Sr<sub>2</sub>Pd<sub>3</sub>AuGe<sub>4</sub> (space group C222, orthorhombic) | PET-MAD-S 1.6 (machine-learned potential) | G<sub>H</sub>: 30.73 GPa | E<sub>Hill</sub>: 81.48 GPa | Γ-point frequency of the computational cell's topmost phonon branch: 191.3 1/cm | mixing energy relative to SrPd<sub>2</sub>Ge<sub>2</sub> and SrAu<sub>2</sub>Ge<sub>2</sub> in the I4/mmm structure: -0.694 meV per atom | ν (Hill average): 0.326 | longitudinal sound velocity v<sub>l</sub> (polycrystalline): 3.834 km s⁻¹
CsYZnTe<sub>3</sub> (space group Cmcm, orthorhombic) | PET-MAD-S 1.6 (machine-learned potential) | G<sub>H</sub>: 13.36 GPa | E<sub>Hill</sub>: 32.98 GPa | ν (Hill average): 0.234 | longitudinal sound velocity v<sub>l</sub> (polycrystalline): 2.755 km s⁻¹ | polycrystalline shear wave velocity: 1.624 km s⁻¹ | Debye temperature from elastic wave velocities: 161.4 K